compound, space group, system, functional, remark, result
Pt2Pd2SiGe, P4mm, -, DFT-PBEsol, -, cell volume per atom 15.2 Å3/atom
CaNb2Ir2, I4/mmm, -, mBEEF, -, density of states N(E) averaged over approximately EF ± 0.4 eV 0.496 states/eV per atom
Ta5Ru6Cu, Immm, "(001) surface, 6.6 Å film", vdW-DF2, -, density of states N(E) averaged over approximately EF ± 0.2 eV 0.921 states/eV per atom
Au2Cu2SnSb, I4mm, "(100) surface, 4.2 Å film", DFT-r2SCAN, -, avg. NN distance rNN 2.536 angstrom; film thickness t from the outermost nuclear positions 5.418 angstrom; shortest interatomic distance d_min 2.486 angstrom
Fr2SiCl6, Fm-3m, "Se on the Cl site, 1/24 substitution", r²SCAN+D3(BJ), doubtful: the cell's symmetry or starting geometry may have kept it from a lower structure, theoretical HOMO-LUMO gap 0.000 eV
LaRh2Si2N, I4/mmm, "(100)-oriented surface, t_film = 4.0 Å", SOGGA, -, density of states N(E) averaged over approximately EF ± 0.2 eV 0.554 states/eV per atom
Mg4Au5Al, P4/mmm, "neutral Al monovacancy, 40-site supercell, all Δμ = 0 relative to the elemental phases", PET-OMat-S (machine-learned potential), -, ΔEf 0.57 eV
Na10CuAgAs4, P2/m, -, DFT-PBEsol, -, orientationally averaged effective hole mass (harmonic average) 0.475 m0; Hill shear modulus 10.61 GPa; Hill-averaged Young's modulus 28.20 GPa; largest normal-mode wavenumber at the simulation cell's Brillouin-zone center 283.4 cm⁻¹; median of the energy distribution of optical transitions 2.898 eV; mixing enthalpy with respect to R-3m Na5AgAs2 and R-3m Na5CuAs2 1.216 meV atom⁻¹